Simulation summary

Formula	System	Functional	Remark	Result
interstitial oxygen near the interface between amorphous Al₂O₃ and bixbyite In₂O₃(001)	7.5 Å into the bixbyite In2O3 from interface 1, bonded to 1 In + 2 O at charge +2, bonded to 4 In at charge -2	HSE06	one site in one model; the defect moves or rebonds away from this site; its depth differs with its charge; this method missed its lab check	effective correlation energy U (charge 0) 1.76 eV; effective correlation energy U (charge -1) -0.91 eV
near-interface Ga vacancy in a pseudomorphic Al₀.₅Ga₀.₅N/GaN(0001) heterostructure	d = 3.5 Å into Al₀.₅Ga₀.₅N from interface 2, (0001̄) N-face of GaN abutting Al₀.₅Ga₀.₅N, NN: 4 N	r²SCAN	one site in one model; the defect moves or rebonds away from this site; a broken-symmetry spin state; the same calculation in HSE06 missed its lab check	effective correlation energy U (charge +2) -1.02 eV; effective correlation energy U (charge +1) 0.64 eV
near-interface H interstitial in HfSiO₄/Si(001)	0.1 Å into the amorphous HfSiO4 from interface 2, the lower (001) face of Si against HfSiO4, bonded to 2 Si at charge +1, bonded to 1 Si at charge -1	HSE06	one site in one model; this method missed its lab check	effective correlation energy U (charge 0) -0.09 eV
near-interfacial O_i defect in an a-Al₂O₃/a-InGaZnO₄ stack	4.4 Å inside a-InGaZnO₄ from interface 1, coordinated by 2 O (q = +2) or by 2 Ga and 1 Zn (q = -2)	HISS	one site in one model; includes a wider rearrangement of the stack; the defect moves or rebonds away from this site; its depth differs with its charge; the same calculation in HSE06 missed its lab check	effective correlation energy U (charge +1) -0.17 eV